Simulation summary

A Ga atom (bonded to 4 O; to 5 O without the defect; 1.72 Å from the defect) at an O vacancy (charge 0; the missing O was bonded to 1 In and 2 Ga; nearest metals Ga at 1.6 Å, Ga at 1.7 Å, In at 2.0 Å, Ga at 3.0 Å and Ga at 3.3 Å) in amorphous mixed oxide of indium, gallium and zinc in the atomic proportions 1:4:1 was studied in DFT-r2SCAN (remark: such values missed their lab check; a learned potential made the glass), where its ⁷¹Ga quadrupole coupling constant (C_Q) equals -7.7 MHz and its quadrupolar asymmetry parameter ηQ equals 0.72.